Computed values

m-HfO2, complex formed by silicon substituting for hafnium and nitrogen substituting for oxygen, charge +2, spin 1/2, on the O site with 3 Hf at a mean 2.08 Å, about C1 symmetry, nucleus: Hf with 7 O at 2.03 to 2.28 Å, 4.37 Å from the atom with the most spin
functional: HSE06
remark: the isotropic part lacks core polarization
principal ¹⁷⁷Hf hyperfine value (smallest in size): 4.86 MHz
principal ¹⁷⁷Hf hyperfine value (middle in size): 4.95 MHz
principal ¹⁷⁷Hf hyperfine value (largest in size): 6.68 MHz